DFT results

Task: estimate the DFT (r2SCAN) result for monoclinic Ga4Co2La3 in C2/m.
Answer: PDOS(E_F) of lanthanum 5d orbitals per eV per atom of La 0.64, PDOS(E_F) of lanthanum 4f orbitals per eV per atom of La 0.096, PDOS(E_F) of cobalt 3d orbitals per eV per atom of Co 0.62, PDOS(E_F) of gallium 4s orbitals per eV per atom of Ga 0.050 and PDOS(E_F) of gallium 4p orbitals per eV per atom of Ga 0.38